Calculated properties

| Compound | Symmetry | Method | Average volume per atom [Å³ per atom] |
|---|---|---|---|
| LuYO3 | P63/mmc | DFT (r2SCAN) | 15 |
| CaPbZr2O6 | I-42m, tetragonal | DFT (r2SCAN) | 14 |